At the r2SCAN+rVV10 level, bulk crystalline Zn$_{0.67}$Mg$_{0.33}$O with a wurtzite lattice (ordered alloy with zigzag chains of the rarer cation, stress-free) (remark: not checked against measurements) shows a spontaneous polarization normal to (0001) (counted from the layered hexagonal structure) of 82.8 μC/cm².